First-principles data

Task: estimate the AMSET without the carriers' screening of phonons (r2SCAN's bands fitted to HSE06's, with spin-orbit coupling) result for MoTe2 (space group R-3m) (temperature: 600, bands: hse06, carriers: holes, doping: 19).
Answer: Seebeck coefficient calculated with AMSET at 600 K and a hole concentration of 10¹⁹ cm⁻³ 463 μV K⁻¹, maximum p-type power factor at 600 K from AMSET 49.1 μW/(cm K²), peak thermoelectric power factor (PF) for holes along the most favorable axis calculated with AMSET at 600 K 72.4 μW/(cm K²), p-type power factor anisotropy at 600 K (AMSET, best-axis peak over worst-axis value at the same doping) 30.5 and ZT_max (p-type, T = 600 K, κph assumed) 1.68

Task: estimate the AMSET without the carriers' screening of phonons (r2SCAN's bands fitted to HSE06's, with spin-orbit coupling) result for Ag2CuTaTe4 (space group P-42m) (temperature: 600, bands: hse06, carriers: holes, doping: 19).
Answer: Seebeck coefficient calculated with AMSET at 600 K and a hole concentration of 10¹⁹ cm⁻³ 414 μV K⁻¹, maximum p-type power factor at 600 K from AMSET 23.6 μW/(cm K²), peak thermoelectric power factor (PF) for holes along the most favorable axis calculated with AMSET at 600 K 25.8 μW/(cm K²), p-type power factor anisotropy at 600 K (AMSET, best-axis peak over worst-axis value at the same doping) 1.3 and ZT_max (p-type, T = 600 K, κph assumed) 0.87

Task: estimate the AMSET without the carriers' screening of phonons (r2SCAN's bands fitted to HSE06's, with spin-orbit coupling) result for LiZr2Rh2CuSn2 (space group R3m) (temperature: 600, bands: hse06, carriers: holes, doping: 19).
Answer: Seebeck coefficient calculated with AMSET at 600 K and a hole concentration of 10¹⁹ cm⁻³ 541 μV K⁻¹, maximum p-type power factor at 600 K from AMSET 91.1 μW/(cm K²), peak thermoelectric power factor (PF) for holes along the most favorable axis calculated with AMSET at 600 K 97.7 μW/(cm K²), p-type power factor anisotropy at 600 K (AMSET, best-axis peak over worst-axis value at the same doping) 1.1 and ZT_max (p-type, T = 600 K, κph assumed) 2.17

Task: estimate the AMSET without the carriers' screening of phonons (r2SCAN's bands fitted to HSE06's, with spin-orbit coupling) result for ordered Cd0.5Zn0.5Sb (space group Pca2_1) (temperature: 600, bands: hse06, carriers: holes, doping: 19).
Answer: Seebeck coefficient calculated with AMSET at 600 K and a hole concentration of 10¹⁹ cm⁻³ 246 μV K⁻¹, maximum p-type power factor at 600 K from AMSET 15.0 μW/(cm K²), peak thermoelectric power factor (PF) for holes along the most favorable axis calculated with AMSET at 600 K 21.9 μW/(cm K²), p-type power factor anisotropy at 600 K (AMSET, best-axis peak over worst-axis value at the same doping) 2.3 and ZT_max (p-type, T = 600 K, κph assumed) 0.57

Task: estimate the AMSET without the carriers' screening of phonons (r2SCAN's bands fitted to HSE06's, without spin-orbit coupling) result for RuP4 (space group P4_12_12) (temperature: 600, bands: hse06, carriers: holes, doping: 19).
Answer: Seebeck coefficient calculated with AMSET at 600 K and a hole concentration of 10¹⁹ cm⁻³ 502 μV K⁻¹, maximum p-type power factor at 600 K from AMSET 82.2 μW/(cm K²), peak thermoelectric power factor (PF) for holes along the most favorable axis calculated with AMSET at 600 K 90.8 μW/(cm K²), p-type power factor anisotropy at 600 K (AMSET, best-axis peak over worst-axis value at the same doping) 1.4 and ZT_max (p-type, T = 600 K, κph assumed) 2.00

Q: What does AMSET without the carriers' screening of phonons (r2SCAN's bands fitted to HSE06's, with spin-orbit coupling) give for Y4Rh3PtSbTe3 (space group R3m) (temperature: 600, bands: hse06, carriers: holes, doping: 19)?
A: The Seebeck coefficient calculated with AMSET at 600 K and a hole concentration of 10¹⁹ cm⁻³ is 278 μV K⁻¹, the maximum p-type power factor at 600 K from AMSET is 37.5 μW/(cm K²), the peak thermoelectric power factor (PF) for holes along the most favorable axis calculated with AMSET at 600 K is 39.7 μW/(cm K²), the p-type power factor anisotropy at 600 K (AMSET, best-axis peak over worst-axis value at the same doping) is 1.2 and the ZT_max (p-type, T = 600 K, κph assumed) is 1.11.

Q: What does AMSET without the carriers' screening of phonons (r2SCAN's bands fitted to HSE06's, with spin-orbit coupling) give for ordered Mg0.5Hg0.125Cd0.25Zn0.125Sb2 (space group I222) (temperature: 600, bands: hse06, carriers: holes, doping: 19)?
A: The Seebeck coefficient calculated with AMSET at 600 K and a hole concentration of 10¹⁹ cm⁻³ is 438 μV K⁻¹, the maximum p-type power factor at 600 K from AMSET is 32.9 μW/(cm K²), the peak thermoelectric power factor (PF) for holes along the most favorable axis calculated with AMSET at 600 K is 38.4 μW/(cm K²), the p-type power factor anisotropy at 600 K (AMSET, best-axis peak over worst-axis value at the same doping) is 1.5 and the ZT_max (p-type, T = 600 K, κph assumed) is 1.19.

Q: What does AMSET without the carriers' screening of phonons (r2SCAN's bands fitted to HSE06's, with spin-orbit coupling) give for Ga2Te5 (space group P2_1/c)?
A: The Seebeck coefficient calculated with AMSET at 600 K and a hole concentration of 10¹⁹ cm⁻³ is 492 μV K⁻¹, the 1/τ_POP (holes, pure crystal, 600 K) is 163.7 per ps and the polar optical phonon (POP) fraction of intrinsic hole scattering at 600 K is 75 %.

Q: What does AMSET without the carriers' screening of phonons (r2SCAN's bands fitted to HSE06's, with spin-orbit coupling) give for Ca6PbN2Se (space group Fm-3m) (temperature: 600, bands: hse06, carriers: holes, doping: 19)?
A: The Seebeck coefficient calculated with AMSET at 600 K and a hole concentration of 10¹⁹ cm⁻³ is 242 μV K⁻¹, the maximum p-type power factor at 600 K from AMSET is 5.0 μW/(cm K²), the peak thermoelectric power factor (PF) for holes along the most favorable axis calculated with AMSET at 600 K is 5.0 μW/(cm K²), the p-type power factor anisotropy at 600 K (AMSET, best-axis peak over worst-axis value at the same doping) is 1.0 and the ZT_max (p-type, T = 600 K, κph assumed) is 0.25.

Q: What does AMSET without the carriers' screening of phonons (r2SCAN's bands fitted to HSE06's, with spin-orbit coupling) give for TlCu2TaTe4 (space group C2) (temperature: 600, bands: hse06, carriers: holes, doping: 19)?
A: The Seebeck coefficient calculated with AMSET at 600 K and a hole concentration of 10¹⁹ cm⁻³ is 417 μV K⁻¹, the maximum p-type power factor at 600 K from AMSET is 4.9 μW/(cm K²), the peak thermoelectric power factor (PF) for holes along the most favorable axis calculated with AMSET at 600 K is 6.4 μW/(cm K²), the p-type power factor anisotropy at 600 K (AMSET, best-axis peak over worst-axis value at the same doping) is 2.2 and the ZT_max (p-type, T = 600 K, κph assumed) is 0.24.

Task: estimate the AMSET without the carriers' screening of phonons (r2SCAN's bands fitted to HSE06's, with spin-orbit coupling) result for AuAlGeTe4 (space group I-4) (temperature: 600, bands: hse06, carriers: holes, doping: 19).
Answer: Seebeck coefficient calculated with AMSET at 600 K and a hole concentration of 10¹⁹ cm⁻³ 326 μV K⁻¹, maximum p-type power factor at 600 K from AMSET 22.1 μW/(cm K²), peak thermoelectric power factor (PF) for holes along the most favorable axis calculated with AMSET at 600 K 22.8 μW/(cm K²), p-type power factor anisotropy at 600 K (AMSET, best-axis peak over worst-axis value at the same doping) 1.1 and ZT_max (p-type, T = 600 K, κph assumed) 0.66

Q: What does AMSET without the carriers' screening of phonons (r2SCAN's bands fitted to HSE06's, with spin-orbit coupling) give for Au3TaTe4 (space group P-43m) (temperature: 600, bands: hse06, carriers: holes, doping: 19)?
A: The Seebeck coefficient calculated with AMSET at 600 K and a hole concentration of 10¹⁹ cm⁻³ is 319 μV K⁻¹, the maximum p-type power factor at 600 K from AMSET is 22.0 μW/(cm K²), the peak thermoelectric power factor (PF) for holes along the most favorable axis calculated with AMSET at 600 K is 22.0 μW/(cm K²), the p-type power factor anisotropy at 600 K (AMSET, best-axis peak over worst-axis value at the same doping) is 1.0 and the ZT_max (p-type, T = 600 K, κph assumed) is 0.84.

Task: estimate the AMSET without the carriers' screening of phonons (r2SCAN's bands fitted to HSE06's, with spin-orbit coupling) result for Cu2HgO2 (space group P41212) (temperature: 600, bands: hse06, carriers: holes, doping: 19).
Answer: Seebeck coefficient calculated with AMSET at 600 K and a hole concentration of 10¹⁹ cm⁻³ 572 μV K⁻¹, maximum p-type power factor at 600 K from AMSET 7.3 μW/(cm K²), peak thermoelectric power factor (PF) for holes along the most favorable axis calculated with AMSET at 600 K 10.9 μW/(cm K²), p-type power factor anisotropy at 600 K (AMSET, best-axis peak over worst-axis value at the same doping) 2.0 and ZT_max (p-type, T = 600 K, κph assumed) 0.37

Q: What does AMSET without the carriers' screening of phonons (r2SCAN's bands fitted to HSE06's, with spin-orbit coupling) give for Cs2MgSnCl6 (space group Fm-3m) (temperature: 600, bands: hse06, carriers: holes, doping: 19)?
A: The Seebeck coefficient calculated with AMSET at 600 K and a hole concentration of 10¹⁹ cm⁻³ is 538 μV K⁻¹, the maximum p-type power factor at 600 K from AMSET is 2.1 μW/(cm K²), the peak thermoelectric power factor (PF) for holes along the most favorable axis calculated with AMSET at 600 K is 2.1 μW/(cm K²), the p-type power factor anisotropy at 600 K (AMSET, best-axis peak over worst-axis value at the same doping) is 1.0 and the ZT_max (p-type, T = 600 K, κph assumed) is 0.12.

Task: estimate the AMSET without the carriers' screening of phonons (r2SCAN's bands fitted to HSE06's, with spin-orbit coupling) result for CuIn5Te8 (space group I-4m2) (temperature: 600, bands: hse06, carriers: holes, doping: 19).
Answer: Seebeck coefficient calculated with AMSET at 600 K and a hole concentration of 10¹⁹ cm⁻³ 400 μV K⁻¹, maximum p-type power factor at 600 K from AMSET 12.6 μW/(cm K²), peak thermoelectric power factor (PF) for holes along the most favorable axis calculated with AMSET at 600 K 14.4 μW/(cm K²), p-type power factor anisotropy at 600 K (AMSET, best-axis peak over worst-axis value at the same doping) 1.6 and ZT_max (p-type, T = 600 K, κph assumed) 0.53

Q: What does AMSET without the carriers' screening of phonons (r2SCAN's bands fitted to HSE06's, with spin-orbit coupling) give for Cu2HgSiTe4 (space group I-42m) (temperature: 600, bands: hse06, carriers: holes, doping: 19)?
A: The Seebeck coefficient calculated with AMSET at 600 K and a hole concentration of 10¹⁹ cm⁻³ is 337 μV K⁻¹, the maximum p-type power factor at 600 K from AMSET is 23.1 μW/(cm K²), the peak thermoelectric power factor (PF) for holes along the most favorable axis calculated with AMSET at 600 K is 23.2 μW/(cm K²), the p-type power factor anisotropy at 600 K (AMSET, best-axis peak over worst-axis value at the same doping) is 1.0 and the ZT_max (p-type, T = 600 K, κph assumed) is 0.81.

Task: estimate the AMSET without the carriers' screening of phonons (r2SCAN's bands fitted to HSE06's, with spin-orbit coupling) result for Ag2ZnTiSe4 (space group I-42m) (temperature: 600, bands: hse06, carriers: holes, doping: 19).
Answer: Seebeck coefficient calculated with AMSET at 600 K and a hole concentration of 10¹⁹ cm⁻³ 463 μV K⁻¹, maximum p-type power factor at 600 K from AMSET 7.6 μW/(cm K²), peak thermoelectric power factor (PF) for holes along the most favorable axis calculated with AMSET at 600 K 11.3 μW/(cm K²), p-type power factor anisotropy at 600 K (AMSET, best-axis peak over worst-axis value at the same doping) 42.4 and ZT_max (p-type, T = 600 K, κph assumed) 0.38

Task: estimate the AMSET without the carriers' screening of phonons (r2SCAN's bands fitted to HSE06's, with spin-orbit coupling) result for Cd2SbAs (space group P21/c) (temperature: 600, bands: hse06, carriers: holes, doping: 19).
Answer: Seebeck coefficient calculated with AMSET at 600 K and a hole concentration of 10¹⁹ cm⁻³ 317 μV K⁻¹, maximum p-type power factor at 600 K from AMSET 21.8 μW/(cm K²), peak thermoelectric power factor (PF) for holes along the most favorable axis calculated with AMSET at 600 K 29.9 μW/(cm K²), p-type power factor anisotropy at 600 K (AMSET, best-axis peak over worst-axis value at the same doping) 2.5 and ZT_max (p-type, T = 600 K, κph assumed) 0.82

Q: What does AMSET without the carriers' screening of phonons (r2SCAN's bands fitted to HSE06's, with spin-orbit coupling) give for HgIn2Te4 (space group R3) (temperature: 600, bands: hse06, carriers: holes, doping: 19)?
A: The Seebeck coefficient calculated with AMSET at 600 K and a hole concentration of 10¹⁹ cm⁻³ is 401 μV K⁻¹, the maximum p-type power factor at 600 K from AMSET is 6.3 μW/(cm K²), the peak thermoelectric power factor (PF) for holes along the most favorable axis calculated with AMSET at 600 K is 8.8 μW/(cm K²), the p-type power factor anisotropy at 600 K (AMSET, best-axis peak over worst-axis value at the same doping) is 1.7 and the ZT_max (p-type, T = 600 K, κph assumed) is 0.32.

Task: estimate the AMSET without the carriers' screening of phonons (r2SCAN's bands fitted to HSE06's, with spin-orbit coupling) result for Zn2SbAs (space group Pca21) (temperature: 600, bands: hse06, carriers: holes, doping: 19).
Answer: Seebeck coefficient calculated with AMSET at 600 K and a hole concentration of 10¹⁹ cm⁻³ 231 μV K⁻¹, maximum p-type power factor at 600 K from AMSET 17.7 μW/(cm K²), peak thermoelectric power factor (PF) for holes along the most favorable axis calculated with AMSET at 600 K 27.1 μW/(cm K²), p-type power factor anisotropy at 600 K (AMSET, best-axis peak over worst-axis value at the same doping) 2.2 and ZT_max (p-type, T = 600 K, κph assumed) 0.65

Q: What does AMSET without the carriers' screening of phonons (r2SCAN's bands fitted to HSE06's, with spin-orbit coupling) give for CuAgAsP3 (space group P2_1) (temperature: 600, bands: hse06, carriers: holes, doping: 19)?
A: The Seebeck coefficient calculated with AMSET at 600 K and a hole concentration of 10¹⁹ cm⁻³ is 449 μV K⁻¹.

Task: estimate the AMSET without the carriers' screening of phonons (r2SCAN's bands fitted to HSE06's, with spin-orbit coupling) result for CuTeSeI (space group P2_1/c) (temperature: 600, bands: hse06, carriers: holes, doping: 19).
Answer: Seebeck coefficient calculated with AMSET at 600 K and a hole concentration of 10¹⁹ cm⁻³ 545 μV K⁻¹, maximum p-type power factor at 600 K from AMSET 6.8 μW/(cm K²), peak thermoelectric power factor (PF) for holes along the most favorable axis calculated with AMSET at 600 K 8.5 μW/(cm K²), p-type power factor anisotropy at 600 K (AMSET, best-axis peak over worst-axis value at the same doping) 1.8 and ZT_max (p-type, T = 600 K, κph assumed) 0.35

Task: estimate the AMSET without the carriers' screening of phonons (r2SCAN's bands fitted to HSE06's, with spin-orbit coupling) result for SnSb2Te4 (space group P63mc) (temperature: 600, bands: hse06, carriers: holes, doping: 19).
Answer: Seebeck coefficient calculated with AMSET at 600 K and a hole concentration of 10¹⁹ cm⁻³ 224 μV K⁻¹, maximum p-type power factor at 600 K from AMSET 15.9 μW/(cm K²), peak thermoelectric power factor (PF) for holes along the most favorable axis calculated with AMSET at 600 K 25.6 μW/(cm K²), p-type power factor anisotropy at 600 K (AMSET, best-axis peak over worst-axis value at the same doping) 2.1 and ZT_max (p-type, T = 600 K, κph assumed) 0.45

Q: What does AMSET without the carriers' screening of phonons (r2SCAN's bands fitted to HSE06's, with spin-orbit coupling) give for BiSbTe4 (space group P3m1) (temperature: 600, bands: hse06, carriers: holes, doping: 19)?
A: The Seebeck coefficient calculated with AMSET at 600 K and a hole concentration of 10¹⁹ cm⁻³ is -142 μV K⁻¹, the maximum p-type power factor at 600 K from AMSET is 8.1 μW/(cm K²), the peak thermoelectric power factor (PF) for holes along the most favorable axis calculated with AMSET at 600 K is 12.0 μW/(cm K²), the p-type power factor anisotropy at 600 K (AMSET, best-axis peak over worst-axis value at the same doping) is 29.1 and the ZT_max (p-type, T = 600 K, κph assumed) is 0.30.

Q: What does AMSET without the carriers' screening of phonons (r2SCAN's bands fitted to HSE06's, with spin-orbit coupling) give for LuCu2InTe4 (space group I-4) (temperature: 600, bands: hse06, carriers: holes, doping: 19)?
A: The Seebeck coefficient calculated with AMSET at 600 K and a hole concentration of 10¹⁹ cm⁻³ is 480 μV K⁻¹, the maximum p-type power factor at 600 K from AMSET is 14.5 μW/(cm K²), the peak thermoelectric power factor (PF) for holes along the most favorable axis calculated with AMSET at 600 K is 21.0 μW/(cm K²), the p-type power factor anisotropy at 600 K (AMSET, best-axis peak over worst-axis value at the same doping) is 2.0 and the ZT_max (p-type, T = 600 K, κph assumed) is 0.64.

Q: What does AMSET without the carriers' screening of phonons (r2SCAN's bands fitted to HSE06's, with spin-orbit coupling) give for CdAlSbSe (space group R3m) (temperature: 600, bands: hse06, carriers: holes, doping: 19)?
A: The Seebeck coefficient calculated with AMSET at 600 K and a hole concentration of 10¹⁹ cm⁻³ is 280 μV K⁻¹, the maximum p-type power factor at 600 K from AMSET is 8.0 μW/(cm K²), the peak thermoelectric power factor (PF) for holes along the most favorable axis calculated with AMSET at 600 K is 11.4 μW/(cm K²), the p-type power factor anisotropy at 600 K (AMSET, best-axis peak over worst-axis value at the same doping) is 10.1 and the ZT_max (p-type, T = 600 K, κph assumed) is 0.37.

Q: What does AMSET without the carriers' screening of phonons (r2SCAN's bands fitted to HSE06's, with spin-orbit coupling) give for ZrSnTe3 (space group R-3)?
A: The Seebeck coefficient calculated with AMSET at 600 K and a hole concentration of 10¹⁹ cm⁻³ is 297 μV K⁻¹, the 1/τ_POP (holes, pure crystal, 600 K) is 89.8 per ps and the polar optical phonon (POP) fraction of intrinsic hole scattering at 600 K is 93 %.

Task: estimate the AMSET without the carriers' screening of phonons (r2SCAN's bands fitted to HSE06's, with spin-orbit coupling) result for Rb4Zn6Ga4SnSb12 (space group I-43m) (temperature: 600, bands: hse06, carriers: holes, doping: 19).
Answer: Seebeck coefficient calculated with AMSET at 600 K and a hole concentration of 10¹⁹ cm⁻³ 422 μV K⁻¹, maximum p-type power factor at 600 K from AMSET 22.6 μW/(cm K²), peak thermoelectric power factor (PF) for holes along the most favorable axis calculated with AMSET at 600 K 22.6 μW/(cm K²), p-type power factor anisotropy at 600 K (AMSET, best-axis peak over worst-axis value at the same doping) 1.0 and ZT_max (p-type, T = 600 K, κph assumed) 0.93

Q: What does AMSET without the carriers' screening of phonons (r2SCAN's bands fitted to HSE06's, with spin-orbit coupling) give for KCu2VTe4 (space group Ama2) (temperature: 600, bands: hse06, carriers: holes, doping: 19)?
A: The Seebeck coefficient calculated with AMSET at 600 K and a hole concentration of 10¹⁹ cm⁻³ is 417 μV K⁻¹, the maximum p-type power factor at 600 K from AMSET is 6.9 μW/(cm K²), the peak thermoelectric power factor (PF) for holes along the most favorable axis calculated with AMSET at 600 K is 10.3 μW/(cm K²), the p-type power factor anisotropy at 600 K (AMSET, best-axis peak over worst-axis value at the same doping) is 2.1 and the ZT_max (p-type, T = 600 K, κph assumed) is 0.34.

Q: What does AMSET without the carriers' screening of phonons (r2SCAN's bands fitted to HSE06's, with spin-orbit coupling) give for Sn5SeS4 (space group Cmc21) (temperature: 600, bands: hse06, carriers: holes, doping: 19)?
A: The Seebeck coefficient calculated with AMSET at 600 K and a hole concentration of 10¹⁹ cm⁻³ is 342 μV K⁻¹, the maximum p-type power factor at 600 K from AMSET is 7.4 μW/(cm K²), the peak thermoelectric power factor (PF) for holes along the most favorable axis calculated with AMSET at 600 K is 11.9 μW/(cm K²), the p-type power factor anisotropy at 600 K (AMSET, best-axis peak over worst-axis value at the same doping) is 3.3 and the ZT_max (p-type, T = 600 K, κph assumed) is 0.37.

Task: estimate the AMSET without the carriers' screening of phonons (r2SCAN's bands fitted to HSE06's, with spin-orbit coupling) result for SrSn4Te5 (space group I4) (temperature: 600, bands: hse06, carriers: holes, doping: 19).
Answer: Seebeck coefficient calculated with AMSET at 600 K and a hole concentration of 10¹⁹ cm⁻³ 383 μV K⁻¹, maximum p-type power factor at 600 K from AMSET 38.1 μW/(cm K²), peak thermoelectric power factor (PF) for holes along the most favorable axis calculated with AMSET at 600 K 50.0 μW/(cm K²), p-type power factor anisotropy at 600 K (AMSET, best-axis peak over worst-axis value at the same doping) 1.6 and ZT_max (p-type, T = 600 K, κph assumed) 1.29

Task: estimate the AMSET without the carriers' screening of phonons (r2SCAN's bands fitted to HSE06's, with spin-orbit coupling) result for MgSnSb2 (space group I-42d) (temperature: 600, bands: hse06, carriers: holes, doping: 19).
Answer: Seebeck coefficient calculated with AMSET at 600 K and a hole concentration of 10¹⁹ cm⁻³ 339 μV K⁻¹, maximum p-type power factor at 600 K from AMSET 26.9 μW/(cm K²), peak thermoelectric power factor (PF) for holes along the most favorable axis calculated with AMSET at 600 K 27.0 μW/(cm K²), p-type power factor anisotropy at 600 K (AMSET, best-axis peak over worst-axis value at the same doping) 1.0 and ZT_max (p-type, T = 600 K, κph assumed) 0.92